Simulation summary

DFT (r2SCAN) predicts that PaZn3(11-20) in #194 has a surface energy of 1.5 J/m².
DFT (r2SCAN) predicts that Sc3SiN2(10-10) in #194 has a surface energy of 1.4 J/m².
r2SCAN+rVV10 predicts that the (112) surface of AgFe2InTe4 in I-42m has a surface energy of 0.4 J/m².
DFT (r2SCAN) gives ZrMn2(21-30) in #194 a surface energy of 2.0 J/m².
DFT (r2SCAN) gives the (221) surface of Fe3Zn5 in Cmmm a surface energy of 1.5 J/m².
DFT (r2SCAN) predicts that the (100) surface of alpha-MnSe in Fm-3m has a surface energy of 0.4 J/m².
r2SCAN+rVV10 gives trigonal Te(11-20) a surface energy of 0.3 J/m².
DFT (r2SCAN) predicts that the (110) surface of InAl2N3 in Cmc21 has a surface energy of 1.9 J/m².